Calculated properties

r²SCAN gives Sr<sub>6</sub>CdSn(BO<sub>3</sub>)<sub>6</sub> (space group R-3, rhombohedral) a net magnetic moment of 0.00 μB per atom.

r²SCAN+rVV10 gives Fe<sub>8</sub>Al<sub>3</sub> (space group R-3m, rhombohedral) a formation energy of -0.17 eV per atom.

RPBE predicts that a (114)-oriented surface of Ti<sub>5</sub>Al<sub>11</sub> (space group P4mm, tetragonal) has an adsorption energy of whole N2 in RPBE of -0.84 eV.

r²SCAN gives GdNi2Sn (space group Fm-3m) (remark: the magnetic order is undecided) a largest atomic moment of 7.03 μB, a magnetisation of 0.00 T, a size of the spin polarisation at Fermi level of 0.00 % and a lead of parallel spins over the best other order of -2 meV per magnetic atom.

r²SCAN gives triclinic Sn16Zn15TcAs24N8(010) surface (space group P1, #1) a surface energy of 0.66 J/m².

r²SCAN predicts that a neutral vacant N site in HfTi<sub>4</sub>N<sub>4</sub> (space group I4/m, tetragonal) (under nitrogen-rich conditions) has a formation energy of 3.46 eV.

r²SCAN+rVV10 predicts that Cu<sub>2</sub>ZnGeTeS<sub>3</sub> (space group Cm, monoclinic) has a bulk modulus of 76 GPa.

r²SCAN+rVV10 gives Sr2Sc2O5 (space group Ima2) a volume of 14.8 Å³ per atom.

r²SCAN predicts that Ca<sub>2</sub>PuRu<sub>2</sub> (space group I4/mmm, tetragonal) has a density of 7.40 g/cm³, an energy above competing phases of 85 meV/atom, a cohesive energy of 4.06 eV/atom and a states at Fermi level of 0.79 per eV per atom.

RPBE predicts that a (001)-oriented surface of Ni<sub>2</sub>InGe (space group P2<sub>1</sub>/m, monoclinic) (remark: on (001), next to Ni) has a barrier to splitting gaseous H2 in RPBE of 0.62 eV and a transition-state energy for splitting H2 in RPBE of 0.62 eV.

PBEsol predicts that a (10-10)-oriented surface of Ta<sub>3</sub>AsTe<sub>3</sub> (space group P6<sub>3</sub>/m, hexagonal) has a surface energy of 0.88 J/m².

an optimally tuned hybrid with spin-orbit coupling predicts that β-NaFeO2-type cadmium germanium nitride has a computed band gap of 2.43 eV.

r²SCAN predicts that a (112)-oriented surface of MnAl<sub>2</sub>Si (space group P4<sub>2</sub>/mnm, tetragonal) (spin polarization neglected) has a surface energy of 1.91 J/m².

r²SCAN+rVV10 gives Sc<sub>5</sub>As<sub>4</sub>Te (space group Immm, orthorhombic) a net magnetic moment of 0.00 μB per atom.

optB86b-vdW gives Mg<sub>2</sub>Al<sub>2</sub>Se<sub>3</sub>S<sub>2</sub> (space group P-3m1, trigonal) a net magnetic moment of 0.00 μB per atom.

r²SCAN gives ZrNbRh<sub>6</sub> (space group P6<sub>3</sub>/mmc, hexagonal) a volume of 14.8 Å³ per atom.

r²SCAN gives MgZr<sub>7</sub>Ta<sub>8</sub>C<sub>16</sub> (space group P-1, triclinic) a net magnetic moment of 0.00 μB per atom.

HSEsol predicts that BiIn<sub>8</sub>Ga<sub>16</sub>Al<sub>7</sub>O<sub>48</sub> (space group C2, monoclinic) has a computed band gap of 2.66 eV.

r²SCAN predicts that a neutral vacant Nb site in barium zinc niobate (space group P-3m1, trigonal) has a change of the net moment by a vacancy of 1 μB.

r²SCAN+U predicts that Ca<sub>3</sub>RuO<sub>6</sub> (space group P2<sub>1</sub>/c, monoclinic) (remark: the magnetic order is undecided) has a largest atomic moment of 1.22 μB, a magnetisation of 0.18 T, a size of the spin polarisation at Fermi level of 100 % and a lead of parallel spins over the best other order of 3 meV per magnetic atom.

r²SCAN predicts that Hf<sub>7</sub>SiO<sub>16</sub> (space group P1, triclinic) has a volume of 11.2 Å³ per atom.

a search for surface states (r²SCAN) predicts that chalcopyrite copper gallium telluride (remark: may differ on a face or cut of like energy) has a computed reach of empty surface states into the gap of 0.00 eV, a computed reach of filled surface states into the gap of 0.00 eV and a computed part of the gap that surface states fill of 0.00 eV.

r²SCAN gives Y2Ta3Ge4 (space group Pnma) a shear modulus of 94 GPa and a Young's modulus of 231 GPa.

r²SCAN+rVV10 predicts that a (110)-oriented surface of cubic carnegieite NaAlSiO<sub>4</sub> has a surface energy of 1.38 J/m².